Simulation summary

Fe on SiGe(001) by r2SCAN with HSE06 band edges -> electron barrier 0.676 eV, hole barrier 0.358 eV
hexagonal close-packed Lu (0001) contact on β-ZrMo2O8 (11-1) by r2SCAN+rVV10 with HSE06 band edges (remark: this method failed a lab check: a barrier's change between two metals on one substrate) -> electron barrier 0.402 eV, hole barrier 3.93 eV
P4/nmm ZrS(001) on R-3m SrCN2(01-12), fit 2 by r2SCAN+rVV10 with HSE06 band edges (remark: this method failed a lab check: a barrier's change between two metals on one substrate) -> electron barrier 1.61 eV, hole barrier 2.80 eV
cubic LaPd3 (100) contact on rhombohedral AlF3 (11-20) by r2SCAN+rVV10 with HSE06 band edges (remark: this method failed a lab check: a barrier's change between two metals on one substrate) -> electron barrier 2.79 eV, hole barrier 7.96 eV
Y0.7In0.3O1.5/4H-SiC by r2SCAN with hybrid band edges (remark: a learned potential made the glass; this method failed a lab check: barrier for electrons) -> electron barrier -0.593 eV
hexagonal Pt2Ge (10-10) contact on tetragonal ScVO4 (101) by r2SCAN+rVV10 with HSE06 band edges (remark: this method failed a lab check: a barrier's change between two metals on one substrate) -> electron barrier 0.960 eV, hole barrier 3.18 eV
Pm-3m TmAu(110) on R3m BaTiO3(11-20) by r2SCAN+rVV10 with HSE06 band edges (remark: this method failed a lab check: a barrier's change between two metals on one substrate; 4f levels left out) -> electron barrier 0.202 eV, hole barrier 3.46 eV
P63/mmc PdTe(10-10) on F-43m AlAs(110) by r2SCAN+rVV10 with HSE06 band edges (remark: this method failed a lab check: a barrier's change between two metals on one substrate) -> electron barrier 1.15 eV, hole barrier 0.826 eV
rhombohedral LiPb (11-20) contact on L-Mg2NF (001) by r2SCAN+rVV10 with HSE06 band edges (remark: this method failed a lab check: a barrier's change between two metals on one substrate) -> electron barrier 1.57 eV, hole barrier 2.10 eV
orthorhombic ScGe2 (010) contact on orthorhombic BaSiN2 (010) by r2SCAN+rVV10 with HSE06 band edges (remark: this method failed a lab check: a barrier's change between two metals on one substrate) -> electron barrier 3.71 eV, hole barrier 0.427 eV
P63/mmc Mg(10-11) on P63mc KSnAs(10-10) by r2SCAN+rVV10 with HSE06 band edges (remark: this method failed a lab check: a barrier's change between two metals on one substrate) -> electron barrier 0.649 eV, hole barrier 0.212 eV
tetragonal Ta5Si3 (101) contact on hexagonal K3P (10-10) by r2SCAN+rVV10 with HSE06 band edges (remark: this method failed a lab check: a barrier's change between two metals on one substrate) -> electron barrier -0.00270 eV, hole barrier 0.876 eV